Simulation summary

formula & case & theory & remark & C_Q (e²qQ/h) of ¹⁷O [MHz] & quadrupole asymmetry parameter η \\
\hline
low-density a-InGaZnO₄ model with ρ = 5.53 g·cm⁻³ & O atom (bonded to 1 In and 1 Ga; 3.59 Å from the defect) at interstitial H (charge -1; as H on metal; nearest metals Zn at 1.7 Å, In at 1.9 Å, Zn at 3.0 Å, Ga at 3.3 Å and Ga at 3.5 Å) & r2SCAN meta-GGA & such values missed their lab check; a learned potential made the glass; usually not the lowest form at this charge & 4.78 & 0.46 \\